r2SCAN+rVV10 run on clean Rh(111) surface, Cl atom (in Cl2MoO; bonded to Mo) of reacted MoOCl4 (split into Cl2MoO (on Rh) and 2 × Cl (on Rh)), coverage 1.01 per nm² (remark: other products may be lower) finished: length of the Cl–Mo bond = 2.27 Å, height relative to the topmost heavy atom of the surface before adsorption = 3.8 Å